First-principles data

Calculations on O7 Sn2 Ti2 Zn1 (C2/c, monoclinic) with r2SCAN+SOC yield a spin-splitting energy ΔE (VB) of 0.00 meV, a k-linear spin-splitting coefficient of the valence band of 0.00 eV Å, a magnitude of the conduction-band spin splitting of 0.00 meV and a coefficient α of the linear-in-k spin splitting in the conduction band of 0.00 eV Å.
Calculations on Li2Pb2O3 (P21/c) with r2SCAN+SOC yield a spin-splitting energy ΔE (VB) of 0.00 meV, a k-linear spin-splitting coefficient of the valence band of 0.00 eV Å, a magnitude of the conduction-band spin splitting of 0.00 meV and a coefficient α of the linear-in-k spin splitting in the conduction band of 0.00 eV Å.
With r2SCAN+SOC, we obtain for silver thioarsenate (Pmn21, orthorhombic) a spin-splitting energy ΔE (VB) of 8 meV, a k-linear spin-splitting coefficient of the valence band of 0.18 eV Å and a magnitude of the conduction-band spin splitting of 0.00 meV.
With r2SCAN+SOC, we obtain for potassium scandium tungstate (C2/c, monoclinic) a spin-splitting energy ΔE (VB) of 0.00 meV, a k-linear spin-splitting coefficient of the valence band of 0.00 eV Å, a magnitude of the conduction-band spin splitting of 0.00 meV and a coefficient α of the linear-in-k spin splitting in the conduction band of 0.00 eV Å.
Calculations on B2 O6 S1 (Ibam, orthorhombic) with r2SCAN+SOC yield a spin-splitting energy ΔE (VB) of 0.00 meV, a k-linear spin-splitting coefficient of the valence band of 0.00 eV Å, a magnitude of the conduction-band spin splitting of 0.00 meV and a coefficient α of the linear-in-k spin splitting in the conduction band of 0.00 eV Å.
With r2SCAN+SOC, we obtain for cobaltite (cobalt arsenic sulfide) a spin-splitting energy ΔE (VB) of 17 meV and a magnitude of the conduction-band spin splitting of 4 meV.
Calculations on Cl8 Ga2 In1 Rb1 (P-3, trigonal) with r2SCAN+SOC yield a spin-splitting energy ΔE (VB) of 0.00 meV, a k-linear spin-splitting coefficient of the valence band of 0.00 eV Å, a magnitude of the conduction-band spin splitting of 0.00 meV and a coefficient α of the linear-in-k spin splitting in the conduction band of 0.00 eV Å.
With r2SCAN+SOC, we obtain for strontium scandate (Fd-3m, cubic) a spin-splitting energy ΔE (VB) of 0.00 meV, a k-linear spin-splitting coefficient of the valence band of 0.00 eV Å, a magnitude of the conduction-band spin splitting of 0.00 meV and a coefficient α of the linear-in-k spin splitting in the conduction band of 0.00 eV Å.
With r2SCAN+SOC, we obtain for Ga2RuBr8 (C2/m) a spin-splitting energy ΔE (VB) of 0.00 meV, a k-linear spin-splitting coefficient of the valence band of 0.00 eV Å, a magnitude of the conduction-band spin splitting of 0.00 meV and a coefficient α of the linear-in-k spin splitting in the conduction band of 0.00 eV Å.
Calculations on N11 P6 Rb3 (P4132, cubic) with r2SCAN+SOC yield a spin-splitting energy ΔE (VB) of 0.00 meV and a magnitude of the conduction-band spin splitting of 0.00 meV.
Calculations on Tl2CeGeSe4 (P2/m) with r2SCAN+SOC yield a spin-splitting energy ΔE (VB) of 0.00 meV, a k-linear spin-splitting coefficient of the valence band of 0.00 eV Å, a magnitude of the conduction-band spin splitting of 0.00 meV and a coefficient α of the linear-in-k spin splitting in the conduction band of 0.00 eV Å.
Calculations on C4H6CdClN2O4P (P-1, triclinic) with r2SCAN+SOC yield a spin-splitting energy ΔE (VB) of 0.00 meV, a k-linear spin-splitting coefficient of the valence band of 0.00 eV Å, a magnitude of the conduction-band spin splitting of 0.00 meV and a coefficient α of the linear-in-k spin splitting in the conduction band of 0.00 eV Å.
Calculations on Li2NiH6 (Fm-3m) with r2SCAN+SOC yield a spin-splitting energy ΔE (VB) of 0.00 meV, a k-linear spin-splitting coefficient of the valence band of 0.00 eV Å, a magnitude of the conduction-band spin splitting of 0.00 meV and a coefficient α of the linear-in-k spin splitting in the conduction band of 0.00 eV Å.
Calculations on Bi1 Ga1 Mg2 O6 (R3, rhombohedral) with r2SCAN+SOC yield a spin-splitting energy ΔE (VB) of 11 meV and a magnitude of the conduction-band spin splitting of 0.00 meV.
With r2SCAN+SOC, we obtain for ordered Ba0.75Sr0.25S (Cmmm, orthorhombic) a spin-splitting energy ΔE (VB) of 0.00 meV, a k-linear spin-splitting coefficient of the valence band of 0.00 eV Å, a magnitude of the conduction-band spin splitting of 0.00 meV and a coefficient α of the linear-in-k spin splitting in the conduction band of 0.00 eV Å.
With r2SCAN+SOC, we obtain for Ca2CdCl6 (C2/m) a spin-splitting energy ΔE (VB) of 0.00 meV, a k-linear spin-splitting coefficient of the valence band of 0.00 eV Å, a magnitude of the conduction-band spin splitting of 0.00 meV and a coefficient α of the linear-in-k spin splitting in the conduction band of 0.00 eV Å.
With r2SCAN+SOC, we obtain for Cu2 La1 Lu1 O2 S2 (P4mm, tetragonal) a spin-splitting energy ΔE (VB) of 0.00 meV, a magnitude of the conduction-band spin splitting of 0.00 meV and a coefficient α of the linear-in-k spin splitting in the conduction band of 0.20 eV Å.
Calculations on Br6 Fr2 Th1 (Fm-3m, cubic) with r2SCAN+SOC yield a spin-splitting energy ΔE (VB) of 0.00 meV, a k-linear spin-splitting coefficient of the valence band of 0.00 eV Å, a magnitude of the conduction-band spin splitting of 0.00 meV and a coefficient α of the linear-in-k spin splitting in the conduction band of 0.00 eV Å.
Calculations on C11H10Br2O2 (P-1) with r2SCAN+SOC yield a spin-splitting energy ΔE (VB) of 0.00 meV, a k-linear spin-splitting coefficient of the valence band of 0.00 eV Å, a magnitude of the conduction-band spin splitting of 0.00 meV and a coefficient α of the linear-in-k spin splitting in the conduction band of 0.00 eV Å.
Calculations on C20H12Cl4N2 (P21/c, monoclinic) with r2SCAN+SOC yield a spin-splitting energy ΔE (VB) of 0.00 meV, a k-linear spin-splitting coefficient of the valence band of 0.00 eV Å, a magnitude of the conduction-band spin splitting of 0.00 meV and a coefficient α of the linear-in-k spin splitting in the conduction band of 0.00 eV Å.
With r2SCAN+SOC, we obtain for C4H6O4Zn (P21/c, monoclinic) a spin-splitting energy ΔE (VB) of 0.00 meV, a k-linear spin-splitting coefficient of the valence band of 0.00 eV Å, a magnitude of the conduction-band spin splitting of 0.00 meV and a coefficient α of the linear-in-k spin splitting in the conduction band of 0.00 eV Å.
With r2SCAN+SOC, we obtain for Cl6 Cs1 Li1 Se1 (P312, trigonal) a spin-splitting energy ΔE (VB) of 16 meV and a magnitude of the conduction-band spin splitting of 200 meV.
With r2SCAN+SOC, we obtain for Sr2Cu2ZnO2Se2 (I4/mmm) a spin-splitting energy ΔE (VB) of 0.00 meV, a k-linear spin-splitting coefficient of the valence band of 0.00 eV Å, a magnitude of the conduction-band spin splitting of 0.00 meV and a coefficient α of the linear-in-k spin splitting in the conduction band of 0.00 eV Å.
With r2SCAN+SOC, we obtain for Li5BrO6 (C2/m) a spin-splitting energy ΔE (VB) of 0.00 meV, a k-linear spin-splitting coefficient of the valence band of 0.00 eV Å, a magnitude of the conduction-band spin splitting of 0.00 meV and a coefficient α of the linear-in-k spin splitting in the conduction band of 0.00 eV Å.
With r2SCAN+SOC, we obtain for Cs2AlBS4 (Fddd) a spin-splitting energy ΔE (VB) of 0.00 meV, a k-linear spin-splitting coefficient of the valence band of 0.00 eV Å, a magnitude of the conduction-band spin splitting of 0.00 meV and a coefficient α of the linear-in-k spin splitting in the conduction band of 0.00 eV Å.
Calculations on LiLa2VO6 (P-1) with r2SCAN+SOC yield a spin-splitting energy ΔE (VB) of 0.00 meV, a k-linear spin-splitting coefficient of the valence band of 0.00 eV Å, a magnitude of the conduction-band spin splitting of 0.00 meV and a coefficient α of the linear-in-k spin splitting in the conduction band of 0.00 eV Å.
With r2SCAN+SOC, we obtain for Cs2 H3 Li1 (Cmcm, orthorhombic) a spin-splitting energy ΔE (VB) of 0.00 meV, a k-linear spin-splitting coefficient of the valence band of 0.00 eV Å, a magnitude of the conduction-band spin splitting of 0.00 meV and a coefficient α of the linear-in-k spin splitting in the conduction band of 0.00 eV Å.
Calculations on C8H16Cl2N2OPtS (P-1, triclinic) with r2SCAN+SOC yield a spin-splitting energy ΔE (VB) of 0.00 meV, a k-linear spin-splitting coefficient of the valence band of 0.00 eV Å, a magnitude of the conduction-band spin splitting of 0.00 meV and a coefficient α of the linear-in-k spin splitting in the conduction band of 0.00 eV Å.
Calculations on Na3 Sb1 Se3 (P213, cubic) with r2SCAN+SOC yield a spin-splitting energy ΔE (VB) of 45 meV and a magnitude of the conduction-band spin splitting of 36 meV.
With r2SCAN+SOC, we obtain for H1 Ir1 S2 (R3m, rhombohedral) a spin-splitting energy ΔE (VB) of 45 meV and a magnitude of the conduction-band spin splitting of 27 meV.
With r2SCAN+SOC, we obtain for Ba1 Ce1 P2 (R-3m, rhombohedral) a spin-splitting energy ΔE (VB) of 0.00 meV, a k-linear spin-splitting coefficient of the valence band of 0.00 eV Å, a magnitude of the conduction-band spin splitting of 0.00 meV and a coefficient α of the linear-in-k spin splitting in the conduction band of 0.00 eV Å.
With r2SCAN+SOC, we obtain for Sr2H2IBr (P4mm) a spin-splitting energy ΔE (VB) of 0.00 meV and a magnitude of the conduction-band spin splitting of 0.00 meV.